DFT results

ordered Hf0.25Zr0.75Se2 [R-3m] was studied in HSE06+D3(BJ), where its calculated largest Eg near the Fermi energy equals 0.884 eV and its calculated energy gap between occupied and unoccupied states equals 0.884 eV.

Within hybrid DFT (HSE06), a gallium-for-mercury substitution (site 3 of 3) in Hg3Zn3SeTe5 [Pm] (1/6 substitution) is found to have a calculated largest Eg near the Fermi energy of 0.722 eV and a calculated energy gap between occupied and unoccupied states of 0.000 eV.

Within HSE06+D3(BJ), In2GaSe3 [C2/m] is found to have a calculated largest Eg near the Fermi energy of 1.723 eV and a calculated energy gap between occupied and unoccupied states of 1.723 eV.

An iridium-for-titanium substitution in orthorhombic perovskite BaTiO3 (25% Ir-doped) was studied in hybrid DFT (HSE06), where its calculated largest Eg near the Fermi energy equals 1.383 eV, its calculated energy gap between occupied and unoccupied states equals 0.794 eV, its net magnetic moment of the simulation cell (spin only) equals 1 Bohr magnetons and its maximum atom-resolved spin moment equals 0.548 Bohr magnetons. In the lab, BaTiO3 (P4mm) shows a band gap of 3.1 eV (undoped, approximate).

MgZn3W4O16 [P2] was studied in DFT (LDA), where its calculated largest Eg near the Fermi energy equals 2.890 eV and its calculated energy gap between occupied and unoccupied states equals 2.890 eV.

A neutral native calcium interstitial in CaSnBr4 [C2/m] (36-atom supercell) was studied in hybrid DFT (HSE06) (remark: doubtful), where its calculated largest Eg near the Fermi energy equals 1.680 eV.

A neutral native selenium interstitial in RbNaSe [P4/nmm] (24-atom supercell) was studied in WC, where its calculated largest Eg near the Fermi energy equals 1.865 eV and its calculated energy gap between occupied and unoccupied states equals 1.865 eV.

A sulfur-for-arsenic substitution in Ga6P4AsSb [Pm] (1/4 substitution) was studied in hybrid DFT (HSE06), where its calculated largest Eg near the Fermi energy equals 1.117 eV and its calculated energy gap between occupied and unoccupied states equals 0.000 eV.

Within DFT (r2SCAN), a tin-for-gallium substitution in AgGaSeTe [I212121] (1/8 substitution) is found to have a calculated largest Eg near the Fermi energy of 0.405 eV and a calculated energy gap between occupied and unoccupied states of 0.000 eV.

A neutral barium vacancy defect (site 2 of 2) in BaBiO3 [R3] (30-atom supercell) was studied in HSE12s (remark: doubtful: the moment doesn't fit the electron count, so bands are partly filled on this k-mesh), where its calculated largest Eg near the Fermi energy equals 0.943 eV, its calculated energy gap between occupied and unoccupied states equals 0.000 eV, its net magnetic moment of the simulation cell (spin only) equals 1 Bohr magnetons and its maximum atom-resolved spin moment equals 0.124 Bohr magnetons.

Within GW (G0W0 from r²SCAN), neutral antisite silver on the antimony sublattice in AgSbO3 [C2/m] (30-atom supercell) is found to have a calculated largest Eg near the Fermi energy of 1.291 eV and a calculated energy gap between occupied and unoccupied states of 1.291 eV. When undoped AgSbO3 (phase not stated) is measured, the band gap is 2.3 eV.

Ga4As3Bi [P-43m] was studied in hybrid DFT (HSE06), where its calculated largest Eg near the Fermi energy equals 0.259 eV and its calculated energy gap between occupied and unoccupied states equals 0.259 eV.

A tellurium-for-bromine substitution in Rb2PdI2Br4 [I4/mmm] (1/16 substitution) was studied in r²SCAN+SOC, where its calculated largest Eg near the Fermi energy equals 0.393 eV and its calculated energy gap between occupied and unoccupied states equals 0.000 eV.

CaRuO4 [I41] was studied in revM06 (remark: doubtful), where its calculated largest Eg near the Fermi energy equals 4.116 eV.

Within DFT (LDA), SrGe2O5 [P-1] is found to have a calculated largest Eg near the Fermi energy of 2.489 eV and a calculated energy gap between occupied and unoccupied states of 2.489 eV.

A chromium-for-niobium substitution in cubic pyrochlore Ca2Nb2O7 (1/8 substitution) was studied in PBE0 (remark: doubtful: the run may have ended in a false, metastable or unconverged electronic or spin state), where its calculated largest Eg near the Fermi energy equals 1.460 eV, its calculated energy gap between occupied and unoccupied states equals 0.000 eV and its maximum atom-resolved spin moment equals 1.785 Bohr magnetons. Experimentally, undoped Ca2Nb2O7 (phase not stated) has a band gap of 4.3 eV (powder).